Calculated properties

r2SCAN predicts that NaPbP (sodium lead phosphide) in P63mc has a high-frequency dielectric constant ε_∞ of 10.34. r2SCAN predicts that cadmium tetrathiocyanatomercurate(II) (HgCd(SCN)4) in I-4 has a mean atomic volume of 20 Å^3/atom.